{"formula": "NbTe2", "sg": "P63/mmc", "xc": "r2SCAN+rVV10", "NN Nb–Te separation [Å]": 2.81}
{"formula": "ZnSn2O10P2", "sg": "Fdd2", "xc": "r²SCAN", "NN P–O separation [Å]": 1.53, "NN Zn–O separation [Å]": 1.91, "NN Sn–O separation [Å]": 1.95}